DFT results

formula; symmetry; functional; remark; energy of mixing from SiO2 and WO2 in the P42/mnm structure [meV/atom]
WSiO4; No. 109; HSE06; doubtful: it includes the strain energy of another functional's geometry; 151.5
WSi3O8; No. 71; r2SCAN+rVV10; doubtful: it includes the strain energy of another functional's geometry; 200.4